1. ordered AuMg₀.₅Zn₀.₅ (P4/mmm, tetragonal): GAM energy of formation -0.28 eV/atom
2. Pd₂AuCuSn₄ (P3̄m1, trigonal): MACE-MPA-0 (machine-learned potential) energy of formation -0.32 eV/atom
3. Ti₂CoNiGe₂ (Pmc2₁, orthorhombic): r2SCAN energy of formation -0.63 eV/atom
4. ordered LaAl₀.₂₅Ga₀.₇₅O₃ (P1̄, triclinic): HSE06 energy of formation -2.96 eV/atom
5. La4Pd3Li (Pmm2): PBEsol energy of formation -0.52 eV/atom
6. Mn₂Zr₂CSi₂ (I4/mmm, tetragonal): RPA@PBEsol (remark: doubtful: it includes the strain energy of another functional's geometry) energy of formation -0.63 eV/atom
7. MgCoNi₃O₈ (R3̄m, rhombohedral): r2SCAN energy of formation -1.31 eV/atom
8. VMn₂Al₅ (I4/mmm, tetragonal): PBEsol energy of formation -0.24 eV/atom
9. L12 AgCu3 (Pm-3m): LDA energy of formation 0.10 eV/atom
10. Cu2GeS3 (Imm2): LDA (remark: doubtful: it includes the strain energy of another functional's geometry) energy of formation -0.44 eV/atom; vs observed: Cu2GeS3 (Cc): formation enthalpy = -213.7 kJ/mol, or -0.3691 eV/atom (298 K, EMF)
11. Ti3Te4 (R-3m): HSE06 (remark: doubtful: it includes the strain energy of another functional's geometry) energy of formation -0.54 eV/atom
12. C14H4Te12 (P21): PET-OMat-S+D3(BJ) (machine-learned potential) energy of formation 0.66 eV/atom